DFT results

HZO (Cmmm, no. 65), tantalum incorporated on the hafnium sublattice (Ta_Hf) by DD-RSH-CAM -> nearest-neighbour Ta–O distance, charge state +1 1.99 Å, tantalum displacement from the lattice site in the +1 charge state 0.01 Å, nearest-neighbour Ta–O distance, charge state 0 2.02 Å, tantalum displacement from the lattice site in the 0 charge state 0.00 Å, nearest-neighbour Ta–O distance, charge state -1 2.11 Å, tantalum displacement from the lattice site in the -1 charge state 0.00 Å
orthorhombic perovskite lead zirconate (Pbam, no. 55), tantalum incorporated on the lead sublattice (Ta_Pb), at the 4h position with 8 O nearest neighbours, average bond length 2.73 Å by DFT (r2SCAN) (remark: this charge state isn't settled) -> nearest-neighbour Ta–O distance, charge state -1 2.07 Å, tantalum displacement from the lattice site in the -1 charge state 0.98 Å